DFT results

When CuPdMgGe (#216) is calculated with r2SCAN, the R(450 nm) is 52 %, the R(550 nm) is 47 %, the R(633 nm) is 39 % and the R(650 nm) is 37 %.
When SrIrN (P42/mmc) is calculated with r2SCAN, the ⟨V$_{Bader}$⟩(Sr) is 17.2 Å^3, the ⟨V$_{Bader}$⟩(Ir) is 26.1 Å^3 and the ⟨V$_{Bader}$⟩(N) is 12.4 Å^3.
We ran r2SCAN+rVV10 on CaRhSb2 (R3m) and found that its colour parameter L* is 72, its CIELAB red-green coordinate a* is 2, its CIELAB b* (+ yellow, − blue) is -6 and its CIELAB chroma C* is 6.
We ran r2SCAN on BaSr2Al2Sn2 (Immm) and found that its 5p-projected electron count per Ba site in the occupied bands is 6.0, its mean energy of the filled barium 5p states measured from the Fermi level is -13.68 eV, its 3p-projected electron count per Al site in the occupied bands is 2.6, its mean energy of the filled aluminum 3p states measured from the Fermi level is -2.29 eV, its 5s-projected electron count per Sn site in the occupied bands is 1.5 and its mean energy of the filled tin 5s states measured from the Fermi level is -7.29 eV.
When ScBaKF$_{6}$ (#163) is calculated with r2SCAN, the conduction-band density-of-states effective mass is 0.70 m_e, the conduction band effective density of states N$_{c}$ at 300 K is 1.5e+19 cm⁻³, the energy offset of the second conduction band from the first is 0.29 eV, the valence-band hole effective mass is 14 m_e, the density of states effective mass of holes is 10 m_e and the N$_{v}$ at 300 K is 7.9e+20 cm⁻³.
When SnLiCsS$_{2}$ (#12) is calculated with r2SCAN+rVV10, the E_above_hull is 17 meV per atom, the crystal binding energy relative to isolated atoms is 3.54 eV per atom, the crystal density is 3.85 g/cm^3 and the formation energy with SOC is -1.134 eV per atom.
When La$_{4}$SbAs$_{2}$Se (#10) is calculated with r2SCAN+rVV10, the elastic stiffness constant C$_{44}$ is 55.9 GPa, the elastic stiffness constant C$_{55}$ is 56.4 GPa, the elastic stiffness constant C$_{66}$ is 42.0 GPa, the elastic stiffness constant C$_{15}$ is -21.9 GPa, the elastic stiffness constant C$_{25}$ is 20.6 GPa and the elastic stiffness constant C$_{35}$ is -0.3 GPa.
When Sn$_{2}$NiY$_{8}$ (#12) is calculated with r2SCAN, the Im ε$_{inter}$ at ħω = 0.5 eV is 54, the Im ε$_{inter}$ at ħω = 0.75 eV is 43, the Im ε$_{inter}$ at ħω = 1 eV is 34, the Im ε$_{inter}$ at ħω = 1.25 eV is 26, the Im ε$_{inter}$ at ħω = 1.5 eV is 21 and the Im ε$_{inter}$ at ħω = 2 eV is 15.